First-principles data

orthorhombic ZnAl5 (Cmmm), cell parameters taken from ZnGa5 | r2SCAN+SOC | calculated electronic band gap: 0.00 eV
monoclinic Cu2MgSnS2Se2 (C2) | DFT (LDA) (remark: doubtful: the gap is so narrow that the bands may be crossed or inverted) | calculated electronic band gap: 0.04 eV
BaPd2Sb2 (C2/m), at 3 GPa | DFT-r2SCAN | calculated electronic band gap: 0.00 eV
rhombohedral Nb2NiAl3 (R-3m) | N12 | calculated electronic band gap: 0.00 eV
1T-HfTe2, (0001) in-plane biaxial strain of -3.6%, no out-of-plane cell relaxation | DFT (LDA) | calculated electronic band gap: 0.00 eV
rhombohedral ordered CdS0.2Se0.2Te0.6 (R3m), cell parameters taken from Hg5SSeTe3 | DFT-r2SCAN | calculated electronic band gap: 0.56 eV
Pb2RuTaO6 (P4/mmm), at 10 GPa | DFT-HSE06 | calculated electronic band gap: 0.00 eV
Ba5SrLa2In8 (I4/mmm), -1% biaxial strain in the (100) plane | DFT-r2SCAN | calculated electronic band gap: 0.00 eV
cubic CsH (Pm-3m), (111) in-plane biaxial strain of +3%, no out-of-plane cell relaxation | GW (G0W0@PBE) | calculated electronic band gap: 4.45 eV [measured: CsH (Fm-3m): band gap 4.4 eV (at zero pressure)]
ilmenite NiTiO3, ε_[0001] = -2%, uniaxial | DFT-HSE06 | calculated electronic band gap: 4.06 eV
orthorhombic YScO3 (Pnma), ε_[100] = +1.5%, uniaxial | DD-PBE0 | calculated electronic band gap: 6.52 eV [measured: YScO3 (amorphous): band gap 6.0 eV (film)]
trigonal Ta2WSi2C5 (P3m1) | DFT-HSE06 | calculated electronic band gap: 0.00 eV
GaIn3As2Sb2 (Pm) | r2SCAN+rVV10 | calculated electronic band gap: 0.00 eV
tetragonal MnNb2O6 (P42/mnm), cell parameters taken from CuNb2O6 | r2SCAN+rVV10 | calculated electronic band gap: 0.70 eV
orthorhombic Au2SiSe3 (Cmc21) | DFT-HSE06 (remark: doubtful: it relaxed to a cell whose proportions differ from the given one's by over 8%) | calculated electronic band gap: 2.56 eV
Fe5Co2Ni (R3m), +3.6% biaxial strain in the (0001) plane | DFT-HSE06 | calculated electronic band gap: 0.00 eV
cubic Pb2FeBiO6 (Fm-3m) | LAK | calculated electronic band gap: 0.16 eV
Mg3Sn2S2Te3 (R3m) | DFT-r2SCAN | calculated electronic band gap: 0.16 eV
monoclinic Rb2AgTlF6 (C2/m), +2% strain along the [100] axis, no transverse cell relaxation | DFT-HSE06 | calculated electronic band gap: 2.72 eV
GeSe2 (I-42d), -1.5% biaxial strain in the (110) plane | PBEsol+D3(BJ) | calculated electronic band gap: 1.66 eV [measured: unstrained GeSe2 (amorphous): optical gap 2.2 eV (optical absorption)]
CaO6Cl2 (C2/c) | DFT-PBEsol | calculated electronic band gap: 4.69 eV
trigonal ZrMo2O8 (P-3m1), P = 6 GPa | DFT (LDA) | calculated electronic band gap: 2.84 eV
rhombohedral SnS2 (R-3m) | DFT-HSE06 | calculated electronic band gap: 2.31 eV [measured: SnS2 (P-3m1): band gap 2.2 eV (n-type)]
NbS2H (R3m) | rVV10 | calculated electronic band gap: 1.59 eV